orthorhombic ordered Mo0.5W0.5GeSi (space group Amm2), superlattice with a 1 + 1 repeat; PET-OMat-S (machine-learned potential); shear modulus (Hill average) 137.2 GPa; Young's modulus (Hill average) 328.4 GPa; highest zone-centre vibration of the computed cell 352.6 cm⁻¹; Poisson's ratio (Hill average) 0.197; longitudinal speed of sound in a polycrystal 6.289 km/s; transverse speed of sound in a polycrystal 3.863 km/s
monoclinic HfZr2MoN4 (space group Cm); DFT-PBEsol; energy of formation -1.32 eV per atom
trigonal ordered In0.5Ga0.5BPSb (space group P3m1), superlattice with a 3 + 3 repeat; DFT (LDA); density 5.365 g/cm³; mean distance to the nearest neighbour 2.160 Å; lattice constant a 3.782 Å; lattice constant c 38.36 Å; mean distance from Ga to its 4 nearest neighbours 2.409 Å; mean distance from In to its 4 nearest neighbours 2.528 Å
InGaS2, sheet, two layers, parallel, S over S; HSE06@PBE (remark: doubtful); electron affinity 4.56 eV
TiSe2, sheet, two layers, parallel, Se over Ti; DFT (LDA); density of states within about 0.2 eV of the Fermi level 0.299 states/eV per atom
hexagonal ordered Ba0.5Sr0.5PtAs (space group P-6m2), superlattice with a 4 + 4 repeat; DFT-PBE (remark: doubtful: it includes the strain energy of another functional's geometry); energy of formation -0.93 eV per atom
tetragonal Al2LaSbO6 (space group P4/mmm), superlattice with a 1 + 1 repeat; AM05; calculated band gap 2.65 eV
tetragonal strontium titanate (space group P4mm); DFT-PBE; calculated band gap 1.88 eV [measured: SrTiO3 (perovskite): band gap = 3.2 eV (n-type anode, band-gap light photon energy)]
rhombohedral ordered Cd0.5Zn0.5S0.5Se0.5 (space group R3m); PET-OMat-S (machine-learned potential); volume 24.9 Å³ per atom
BiSbSeTe2, 2D form, bilayer, 180° twist, Te on top of Sb; PBE+D3(BJ); lattice constant a 4.211 Å; mean distance to the nearest neighbour 3.007 Å; height between the outermost atoms 17.22 Å; spacing of the two layers' centres 10.04 Å
iron(II) bromide, 2D form, bilayer, 0° twist, Br atop Fe; rev-vdW-DF2; lattice constant a 3.669 Å; mean distance to the nearest neighbour 2.602 Å; height between the outermost atoms 9.301 Å; spacing of the two layers' centres 6.279 Å
trigonal ordered In0.5Ga0.5P0.5Sb0.25As0.25 (space group P3m1), superlattice with a 1 + 1 repeat; DFT-PBEsol; highest zone-centre vibration of the computed cell 340.8 cm⁻¹